{"compound": "β-Ga2O3", "space_group": "C2/m, no. 12", "system": "O interstitial next to Ga-site Ge (O(i)–Ge(Ga)), charge 0, spin 1/2, on the Ga site with 4 O at a mean 1.84 Å, about C1 symmetry, nucleus: O with 3 Ga at 1.86 to 1.95 Å and 1 O at 2.00 Å, 2.0 Å from the atom with the most spin", "method": "HSE06 hybrid DFT", "remark": "this charge is never the stable one", "net p spin on the atom (in its PAW sphere) [electrons]": 0.284}
{"compound": "AlN", "system": "Al-site Ta (Ta(Al)), charge +1, spin 1/2, about Cs symmetry, nucleus: N with 3 Al at 1.91 Å and 1 Ta at 2.08 Å, 2.08 Å from the atom with the most spin", "method": "HSE06 hybrid DFT", "net p spin on the atom (in its PAW sphere) [electrons]": 0.010}
{"compound": "rutile GeO2", "space_group": "P42/mnm, no. 136", "system": "O-site N next to Ge-site Al (N(O)–Al(Ge)), charge +1, spin 1/2, about C1 symmetry, nucleus: N with 1 O at 1.42 Å, 1 Al at 1.89 Å and 1 Ge at 1.94 Å, part of the defect and with the most spin", "method": "HSE06 hybrid DFT", "remark": "this charge is never the stable one", "net p spin on the atom (in its PAW sphere) [electrons]": 0.551}
{"compound": "alpha-Al2O3", "system": "Al-site Mg next to O-site F (Mg(Al)–F(O)), charge -1, spin 1/2, about C1 symmetry, nucleus: O with 4 Al at 1.85 to 2.02 Å, 2.02 Å from the atom with the most spin", "method": "HSE06 hybrid DFT", "remark": "this charge is never the stable one", "net p spin on the atom (in its PAW sphere) [electrons]": 0.023}
{"compound": "HfO2", "space_group": "Pca21", "system": "Si on Hf's site next to interstitial H, charge 0, spin 1/2, about C1 symmetry, nucleus: O with 1 Si at 1.64 Å and 2 Hf at 2.12 to 2.23 Å, 1.64 Å from the atom with the most spin", "method": "HSE06 hybrid DFT", "remark": "this charge is never the stable one; the electron may be partly the host's own", "net p spin on the atom (in its PAW sphere) [electrons]": 0.024}
{"compound": "ordered Hf0.5Zr0.5O2", "space_group": "Pc, no. 7", "system": "Hf-site Ta next to Hf-site Al (Ta(Hf)–Al(Hf)), polar orthorhombic phase, Hf and Zr in alternate (001) planes, charge -1, spin 1/2, about C1 symmetry, nucleus: O with 1 Ta at 2.04 Å, 1 Zr at 2.12 Å and 1 Hf at 2.16 Å, 2.04 Å from the atom with the most spin", "method": "HSE06 hybrid DFT", "net p spin on the atom (in its PAW sphere) [electrons]": 0.003}
{"compound": "alpha-quartz SiO2", "space_group": "P3221", "system": "C on O's site next to interstitial K, charge +1, spin 1, about C1 symmetry, nucleus: O with 2 Si at 1.61 to 1.62 Å, 2.71 Å from the atom with the most spin", "method": "HSE06 hybrid DFT", "net p spin on the atom (in its PAW sphere) [electrons]": 0.032}
{"compound": "monoclinic ZrO2", "space_group": "P21/c", "system": "N on O's site next to interstitial F, charge -1, spin 1/2, on the O site with 3 Zr at a mean 2.09 Å, about C1 symmetry, nucleus: O with 4 Zr at 2.13 to 2.33 Å, 2.67 Å from the atom with the most spin", "method": "HSE06 hybrid DFT", "remark": "this charge is never the stable one", "net p spin on the atom (in its PAW sphere) [electrons]": 0.018}
{"compound": "h-BN", "space_group": "P63/mmc, no. 194", "system": "B-site Si next to N-site O (Si(B)–O(N)), at the measured lattice, charge -1, spin 1/2, about C1 symmetry, nucleus: O with 2 B at 1.39 to 1.40 Å, part of the defect, 2.37 Å from the atom with the most spin", "method": "HSE06 hybrid DFT", "remark": "this charge is never the stable one", "net p spin on the atom (in its PAW sphere) [electrons]": 0.041}